With optB88-vdW//r²SCAN+rVV10, we obtain for the reaction Mo(CO)6 → Mo(CO)5* + CO* at a full inhibitor layer of trimethylamine (bound by NMe3 → C3H8N* + ½ H2; 3.3 per nm²), less one molecule per cell, on clean Mo(110) (cell footprint 1.54 nm²) (remark: not checked against measurements; the inhibitors move aside, over an unknown barrier) a reaction energy with the products still adsorbed, referenced to the separated reactants of -4.23 eV.
Calculations on substitutional Ta on the Si site 3.5 Å below the Ni-terminated δ-Ni2Si(100) surface (axis convention b < a < c) with RPBE on rescaled rev-vdW-DF2 geometries (remark: the same calculation in rev-vdW-DF2 missed its lab check on pure metals; the clean slab may be magnetic; metastable, as a structure with a displaced host atom lies lower) yield an E_sub (Ta replacing Si, solid Ta and Si as references) of 1.59 eV.
With transition-state theory on rev-vdW-DF2//r²SCAN+rVV10, we obtain for the etch step CF4(g) → CF3 (on 1 Ga and 1 N) + F (on 1 Ga) (CF4 breaking its C-F bond) on bare GaN(10-10) slab (computational cell spanning 0.99 nm² in the surface plane) (remark: not checked against measurements) a log10 of the reaction rate per free site in s⁻¹ from the gas phase at 1 Torr and 25 °C of -20.8, a log10 of the reaction rate per free site in s⁻¹ from the gas phase at 1 Torr and 250 °C of -10.8, a log10 of the reaction rate per free site in s⁻¹ from the gas phase at 1 Torr and 600 °C of -5.3, a log10 k (k in s⁻¹, reaction from the adsorbed state, 25 °C) of -13.5 and a log10 k (k in s⁻¹, reaction from the adsorbed state, 250 °C) of -2.5.
Calculations on gaseous Co(tmeda)Cl2 (tmeda: tetramethylethylenediamine) with PBE0-D3(BJ) yield a central Co to ligand N bond distance of 2.128 Å, a central Co to ligand Cl bond distance of 2.201 Å, an intrinsic atomic orbital charge of the central Co atom of 1.18 e and a Bader atomic charge at the Co centre of 1.18 e.
Calculations on cubic rocksalt (B1) ZnO with 25% strontium substitution on the cation sublattice (relaxed lattice parameters and positions (zero stress), one Zn36Sr12O48 SQS, no configurational averaging) with HSE06 on r²SCAN+rVV10 geometries (remark: this method missed its lab check) yield a theoretical band gap (counting any defect levels) of 3.11 eV.
Calculations on the initial complex formed between ZrCl4 and HCOOH in the gas phase before protolytic cleavage to Zr(HCOO)Cl3 and HCl (calculated as a singlet) with PBE0-D3(BJ)//ωB97X-D3(BJ) (remark: not checked against measurements) yield a H(298 K) − ΣH(free reactants, 298 K) of -70.7 kJ mol⁻¹.
With rev-vdW-DF2, we obtain for CCHCHCHC/ScSi(010) (Sc/Si-terminated, axis convention c < a < b) (remark: this method missed its lab check) a formation energy ΔEf with respect to gaseous CH4 and H2 of 5.78 eV.
With r²SCAN+rVV10, we obtain for the etch step (*Si)2(*SiCl)Si• + HBr(g) → (*Si)2(*SiCl)SiBr + H(g) (the dangling bond taking Br from HBr) on dimer-reconstructed Si(100)-(2×1) surface with each dimer atom capped by one Cl (simulation cell with a 1.18 nm² cross-section parallel to the surface) (remark: this method missed its lab check on barriers; semilocal DFT tends to lower or remove radicals' barriers) an intrinsic barrier from the adsorbed state of 0.56 eV, a transition state energy with respect to the separated reactants of 0.31 eV, an energy barrier of the back reaction from the adsorbed products of 0.07 eV and an overall energy barrier, desorption included (largest energy rise from any state to any later state) of 0.56 eV.
With HSE06 + Boltzmann transport with a constant mean free path, we obtain for m-TaS3 (geometry optimized at the r²SCAN level, axis convention b < a < c) (remark: the same calculation in r2SCAN missed its lab check; without dispersion, so weakly bound layers or chains may lie too far apart; a component's sign depends on the scattering that is assumed; so anisotropic that a polycrystal's value can lie far from the mean; numerically unsure, as it hardly conducts in one direction) an ordinary Hall effect (OHE) coefficient averaged over orientations at 295 K (weak field, negative for electrons) of -28.7 ×10⁻¹⁰ m³/C.
Calculations on the etch step NF3(g) → 3 F (each on 1 Ti) + N (on 2 Si and 1 Ti) (NF3 breaking its N-F bond) on bare C54-TiSi2(001) (simulation cell with a 1.57 nm² cross-section parallel to the surface) with r²SCAN+rVV10 (remark: the surface is metastable, as it has a lower form) yield a change in zero-point energy on adsorption, before reaction of 0 eV.
Calculations on the reaction GaMe3 → GaMe2* + Me* (dissociative adsorption) on bare β-Si3N4(0001) (calculated in a cell of 1.50 square nanometers) with r²SCAN+rVV10 yield a Ga–N interatomic distance for the new bond in the product structure of 1.91 Å and a C–Si interatomic distance for the new bond in the product structure of 1.85 Å.
With r2SCAN, we obtain for the bcc Mo(110)/melt-quenched W2N/bcc Mo(110) junction with a W2N thickness of about 10 Å (most stable of 3 small samples, stacking sequence given bottom to top, close-packed rows aligned) (remark: a learned potential made the glass; the film has reacted with the leads) a mean Bader charge of the interlayer's N atoms of -1.53 e and a mean Bader charge of the interlayer's W atoms of 0.60 e.
Calculations on a single layer of SnS-type SnTe (biaxial strain: -2%, starting geometry for relaxation: polar) with LDA (remark: not checked against measurements; it has no polar well) yield an armchair lattice parameter aac of 4.347 Å, a lattice period along the zigzag axis of 4.347 Å, a height difference h between the uppermost and lowermost atomic planes of 3.19 Å, an off-centre shift of the cations in the armchair direction of 0.000 Å, a σ_armchair (2D, tension positive) of -1.82 N/m and a 2D normal stress along the zigzag axis (tension positive, compression negative) of -1.82 N/m.
With ωB97M-V//r²SCAN+rVV10, we obtain for W(NtBu)2(NMe2)2 adsorbed on fluorinated β-Ga2O3(010), with 2.9 terminal F and 8.7 bridging F per nm² (molecularly adsorbed at 0.49 per nm²) (remark: not checked against measurements; the surface is metastable, as it has a lower form) an adsorption energy, defined as E(adsorbate/surface) − E(surface) − E(free adsorbate) of -3.34 eV.
With r2SCAN, we obtain for interfacial N in the Ir(111)/Si3N4(0001) coincidence interface (beta polymorph of Si3N4) (lowest-energy interstitial position, area per solute 1.60 nm², commensurate at 25:3 surface cells, twist angle of 30°, in-plane strains of 3.2% and 3.2% in Si3N4) (remark: not checked against measurements; an idealized interface, with no sites tried inside the Si3N4) a segregation energy from interstitial solution in bulk iridium (negative when the solute is bound) of -2.38 eV.
Calculations on intact adsorbed H2S on amorphous SiO2 after drying, with 1.4 free OH/nm² and exposed, strained Si centers (coverage 0.69 × 10¹⁴ cm⁻²) with r²SCAN on r²SCAN+rVV10 geometries (remark: one small patch, and a learned potential made the glass; the surface is metastable, as it has a lower form) yield a vacuum-level shift upon adsorption (vs. the adsorbate-free surface) of -0.67 eV.
With ωB97M-V//r²SCAN+rVV10, we obtain for the reaction O-H* + HfCl4 → O-HfCl3* + HCl at a full inhibitor layer of (dimethylamino)trimethylsilane (bound by SiMe3(NMe2) + H* → SiC3H9* + C2H7N; 2.7 per nm²), less one molecule per cell, on native oxide of molybdenum, modeled as amorphous MoO3 with 4.1 OH per nm² (cell footprint 1.46 nm²) (remark: not checked against measurements; a surface atom is drawn up, over an unknown barrier; an unconfirmed saddle; one patch of a glass that a learned potential made) an ETS relative to the separated reactants of -0.48 eV, a transition-state energy relative to the adsorbed state of 0.76 eV and a ΔE‡ shift of the TS level by the inhibitor (inhibited − uninhibited, best site on each) of -0.04 eV.
With r2SCAN, we obtain for an O atom (bonded to 4 Zn; 3.91 Å from the defect) at an O vacancy holding one H (charge -1; as H on metal; the missing O was bonded to 1 In and 3 Zn; nearest metals Zn at 1.8 Å, Zn at 2.2 Å, In at 2.3 Å, Zn at 2.5 Å and Zn at 3.1 Å) in amorphous ternary oxide containing indium and zinc in a mole ratio of 1 to 5 (remark: not checked against measurements; a learned potential made the glass; it may ionize in a larger cell; metals trap two of the electrons, and in HSE06 such forms are almost never as stable as charge +1; without the cell's charged background, about 0.2 eV higher per unit of positive charge; with the core hole its sign may differ) an O 1s binding energy shift in the initial-state approximation, relative to the O mean in the pristine film of -0.62 eV and an initial-state ΔBE(O 1s) vs. the same atom without the defect of -0.06 eV.
With r²SCAN + T-matrix and Boltzmann transport, we obtain for a phosphorus interstitial defect (P(i)) in zinc blende Ge0.5Si0.5 (ordered structure, +1 charge state, defect concentration 1×10²⁰ cm⁻³, electron-phonon scattering neglected) (remark: this method missed its lab check on dopants that give free carriers; the real, disordered material conducts heat much less well; rough, as an atom is too loosely held to be harmonic) a kL (T = 300 K, boundary scattering length 20 nm) of 7.41 W/mK, a kL (T = 300 K, boundary scattering length 100 nm) of 14.8 W/mK and a kL (T = 300 K, boundary scattering length 1000 nm) of 27.5 W/mK.
With scalar-relativistic r²SCAN, we obtain for a free pair of neutral iron and niobium atoms (different orbitals for different spins, lowest state found) a net number of unpaired electrons at 1.6 Å of 1.
With scalar-relativistic r²SCAN, we obtain for a free pair of neutral carbon and nickel atoms (in the lowest electronic state located) a highest occupied orbital eigenvalue εH at 1.4 Å of -5.22 eV.
With PBEsol ΔSCF on HSE06 geometries, we obtain for a Si atom (bonded to 4 Si at 2.34 to 2.37 Å; 3.9 Å from the defect's centre; 8.8 Å into the Si from the interface) at a Si vacancy (charge 0; 8.8 Å into the Si from the interface) in a stack of model structure 3 for the SiO2-on-Si(001) system (remark: atoms' shifts narrowly missed their lab check; one small model of the interface; the frozen core made Si's shifts 12% too large in test molecules) a ΔEB(Si 2p) referenced to the mean EB inside the Si without the defect of -0.09 eV, a ΔE_init(Si 2p) relative to the mean binding energy inside the defect-free Si of -0.03 eV and a final-state component of the Si 2p CLS (vs. defect-free Si interior average) of -0.06 eV.
Calculations on the gas-phase dissociative electron attachment e⁻ + SnMe3(Me-amd) → SnMe3 + Me-amd⁻ (Me-amd: N,N'-dimethylacetamidinato) with r²SCAN-D4//ωB97X-D3(BJ) (remark: not checked against measurements) yield a thermochemical onset at 0 K of 1.30 eV.
Calculations on an O atom (of a hydroxyl; neighbours Ga at 1.88 Å (which has 4 O), Zn at 2.17 Å (4 O); H at 0.972 Å; 0.97 Å from the defect) at interstitial H (charge +1; as a hydroxyl; nearest metals Ga at 2.4 Å, Zn at 2.7 Å, Zn at 2.9 Å, Zn at 2.9 Å and Ga at 3.1 Å) in amorphous InGaZnO4 of low density (5.24 g/cm³) with HSE06 ΔSCF on r²SCAN geometries (remark: a learned potential made the glass; without the cell's charged background, about 0.2 eV higher per unit of positive charge) yield an oxygen 1s core-level binding energy minus its mean value in the film without defects of 1.80 eV.
With r²SCAN+rVV10//rev-vdW-DF2, we obtain for the surface reaction MoO2(NH3)(ads) → MoO(NH3)(ads) + O(ads) on the Mo/N-terminated (001) plane of β-Mo2N (remark: this method puts whole depositions too far uphill) an energy of reaction with all species adsorbed separately of 1.35 eV.
Calculations on hexagonal LaRh3 in P6_3/mmc with r2SCAN yield an a of 5.318 Å and a unit cell dimension c of 17.704 Å. When it is measured, a = 5.305, c = 17.59 Å (CeNi3 type, low-temperature form, X-ray diffraction).
With harmonic transition-state theory on optB88-vdW//rev-vdW-DF2, we obtain for the reaction BBB* → B2* + B* on Si-terminated tetragonal WSi2(112) (remark: the same calculation in rev-vdW-DF2 missed its lab check on barriers; the surface itself rearranges; a lower path, on which other bonds change too, may exist; only an estimate, as no saddle converged) a log10 of the rate constant of the forward reaction in s⁻¹ at 200 °C of 1.5, a log10 of the rate constant of the forward reaction in s⁻¹ at 300 °C of 3.5 and a log10 of the rate constant of the forward reaction in s⁻¹ at 400 °C of 4.9.
With LDA on r²SCAN+rVV10 geometries, we obtain for a free-standing (010) film of 6 cation layers cut from polar orthorhombic (Pca21) HfO2 (polar axis c, with 4 H2O taken up on each face per 26 Å² cell) (remark: not checked against measurements) a relative energy (references: bulk monoclinic P21/c and free H2O, 0 K) of -459.8 meV per cation and an energy of the uncleaved crystal above the bulk monoclinic phase (space group P21/c) of 48.6 meV per cation.
Calculations on the electron-attachment-induced cleavage of vapor-phase HNiPr2 into neutral (CH3)2CHNHCH(CH2)CH3 and the atomic hydrogen anion (parent molecule: diisopropylamine) with r²SCAN-D4//ωB97X-D3(BJ) (remark: not checked against measurements) yield a thermochemical onset at 0 K of 3.41 eV.
Calculations on F-43m InP containing 7.3×10²⁰ cm⁻³ of Ge_In defects (3.7% of In sites) (ordered doping with neutral centers, lattice parameters constrained to undoped r2SCAN+rVV10 values, excluding spin-orbit coupling) with HSE06 on r²SCAN geometries (remark: not checked against measurements; one dopant per cell can't show mixed charge states) yield a free-electron count per dopant of 1.
With r²SCAN+rVV10, we obtain for a free-standing (111) film of 5 cation layers cut from polar orthorhombic (Pca21) ZrO2 (polar axis c, with 1 H2O taken up on each face and 1 × (H⁺ taken off on the positive face and H⁺ added on the negative face) per 46 Å² cell) (remark: not checked against measurements) a surface stress along the 7.17 Å cell edge (tensile positive) of 4.21 N/m, a transverse surface stress (90° to the 7.17 Å cell axis, tensile > 0) of 2.50 N/m and an absolute shear surface stress along the 7.17 Å lattice vector of 0.58 N/m.
With ωB97M-V/SMD//B3LYP-D4, we obtain for the third intermediate in the aqueous cleavage of the Zr-O bond of Zr(OH)3-OZr(OH)3 (a cluster model of ZrO2) by H2PO4⁻ (3 further explicit waters, etchant at 1 mol/L, a path on which the metal first binds the new group; at this point: with the bond whole and a new group other than water on the metal) a bond order (Wiberg) of the Zr–O linkage to the departing fragment of 0.41, an IAO atomic charge at the Zr centre of 1.72 e and an intrinsic atomic orbital (IAO) charge of the departing oxygen of -0.83 e.